First-principles data

When interstitial H in zinc-blende ZnS [F-43m] (charge -1, C2v symmetry) is calculated with HSE06 at r2SCAN's lattice, the average H–Zn bond length (2 bonds of the defect H, 64-site supercell, single k-point) is 1.808 Å.